SnAl₂₃B₈N₃₂ (P1); DFT (r2SCAN); energy of formation: -1.26 eV per atom
GaIn₄Pd₄Rh (R3m); HSE06+D3; energy of formation: -0.74 eV per atom
Pt₈V₃Ti (Amm2); DFT (r2SCAN); energy of formation: -0.66 eV per atom
La2C2N (C2/m); DFT (r2SCAN); energy of formation: -0.76 eV per atom